{"formula": "Sc₂O₃(0001) slab", "sg": "P3̄m1", "case": "thickness t = 11.1 Å", "xc": "GGA-PBEsol", "EA [eV]": 3.18}
{"formula": "GaAlN₂(010) slab", "sg": "Pmc2₁", "case": "thickness t = 10.9 Å", "xc": "GGA-PBE", "EA [eV]": 3.53}
{"formula": "SnSi₃C₄(112̄0) slab", "sg": "P3m1", "case": "thickness t = 8.0 Å", "xc": "HSE06@PBE", "EA [eV]": 4.42}
{"formula": "SnHfO₄(100) slab", "sg": "Cmmm", "case": "thickness t = 13.5 Å", "xc": "GGA-PBEsol", "EA [eV]": 6.07}
{"formula": "YSc₂InN₄(100) slab", "sg": "I4̄m2", "case": "thickness t = 9.3 Å", "xc": "RPBE", "EA [eV]": 2.21}
{"formula": "In₃Se₂S", "sg": "Cm", "case": "nanosheet, layer count 2", "xc": "vdW-DF2", "EA [eV]": 4.75}
{"formula": "WZ AlAs(101̄0) slab", "case": "thickness t = 3.5 Å", "xc": "PBE+D3(BJ)+SOC", "EA [eV]": 3.13, "experiment": "AlAs (F-43m): electron affinity 3.5 eV (approximate value)"}
{"formula": "SnSSe", "sg": "P2/m", "case": "nanosheet, 1 monolayer", "xc": "PBE+D3(BJ)", "EA [eV]": 5.29}
{"formula": "alpha-SnO", "sg": "P4/nmm", "case": "nanosheet, 1 monolayer", "xc": "optB88-vdW", "EA [eV]": 2.23, "experiment": "SnO (P4/nmm): electron affinity 3.8 eV (printed film about 4 nm thick, UPS)"}
{"formula": "BiSbSe3", "case": "sheet", "xc": "HSE06@PBE", "EA [eV]": 4.84}
{"formula": "Sr₂HfTiO₆(100) slab", "sg": "I4/m", "case": "thickness t = 8.5 Å", "xc": "GGA-PBE", "EA [eV]": 3.14}
{"formula": "α-PbO2-type SnO₂(001) slab", "case": "thickness t = 5.2 Å", "xc": "r²SCAN", "EA [eV]": 6.14, "experiment": "SnO2 (P42/mnm): electron affinity 5 eV"}
{"formula": "In₂GaAsSb₂(112̄0) slab", "sg": "P3m1", "case": "thickness t = 9.0 Å", "xc": "GGA-PBEsol", "EA [eV]": 4.00}
{"formula": "SrSnS2", "sg": "P21/c", "case": "(010) surface, 11.7 Å film", "xc": "r²SCAN", "EA [eV]": 2.05}
{"formula": "rutile HfO₂(001) slab", "case": "thickness t = 6.4 Å", "xc": "GGA-PBEsol", "EA [eV]": 2.30, "experiment": "HfO2 (phase not stated): electron affinity 2.5 eV"}
{"formula": "PbCaH₄(100) slab", "sg": "Pmn2₁", "case": "thickness t = 9.0 Å", "xc": "GGA-PBEsol", "EA [eV]": 2.45}